Computed values

cubic Y2O3 by r2SCAN+U+rVV10 → net spin moment 0.00 μB/atom
Ti3WC4 (space group I4/mmm) by r²SCAN (remark: 100% if the elements aren't told apart) → Wulff area ratio A_{hkl}/A_total for the dominant form 67 %
AgIn11(PF6)12 (space group P-3m1) by HSE06 → theoretical E_gap 5.14 eV
AgRh2S4 (space group Fd-3m) by r²SCAN → G 17 GPa, Young's modulus 49 GPa
Zr2N2S (space group P6_3/mmc) by r²SCAN → net spin moment 0.00 μB/atom
wolframite-type GaTaO4 by HSE06 → net spin moment 0.00 μB/atom
brownmillerite Sr2ScGaO5 by r²SCAN → formation energy per atom -3.08 eV/atom
BiScTe3 (space group R3m) by r²SCAN → theoretical minimum direct energy gap 1.34 eV
Sr2CeNb2N6 (space group I4/mmm) by r²SCAN → net spin moment 0.00 μB/atom
TlAgTe (space group I4/m) by r2SCAN+rVV10 → net spin moment 0.00 μB/atom
Sc6Ni2Pd (space group P-3m1) by r²SCAN → formation energy per atom -0.44 eV/atom
ordered Ir2In0.9375Al0.0625B2 (space group C2/m) by r²SCAN → ρ_calc 13.65 g/cm3, energy relative to competing phases 23 meV/atom, E_coh 6.04 eV/atom, DOS(EF) 0.34 per eV per atom